Simulation summary

Within r2SCAN, WMo2CrN4 in P-3m1 (remark: doubtful: it includes the strain energy of another functional's geometry) is found to have an enthalpy of formation of -0.4 eV per atom. Within PBEsol, Sc3In2N5 in R-3m, rhombohedral (remark: doubtful: it includes the strain energy of another functional's geometry) is found to have an enthalpy of formation of -1.2 eV per atom. CoZnGe4 in I4/mcm, tetragonal was studied in PBE, where its magnetic moment equals 0.0 μB/atom. BiRuTi2O6 in R3, rhombohedral was studied in LAK, where its near-Fermi-level density of states (DOS, window half-width ≈ 0.2 eV) equals 0.312 states/eV per atom. YBi2O4Cl in P4/mmm was studied in PBE+U, where its average electron effective mass equals 0.27 m0. anticotunnite Li2S was studied in mBJ, where its calculated minimum direct band gap equals 5.366 eV. Within GFN1-xTB (tight binding), PbSi7C4Ge4 in P3m1, trigonal is found to have a cell volume per atom of 17 Å³ per atom. Within PBEsol, SnO2 in R32 (remark: doubtful: it includes the strain energy of another functional's geometry) is found to have an enthalpy of formation of -1.3 eV per atom. Experimentally, SnO2 (tetragonal, P42/mnm) has a formation enthalpy of -580.7 kJ/mol (298 K).